Q: What does MACE-MPA-0 (machine-learned potential) give for Ba₈LaYN₁₀ (#75) (remark: without LO-TO splitting)?
A: The highest Γ-point phonon frequency is 322 cm^-1.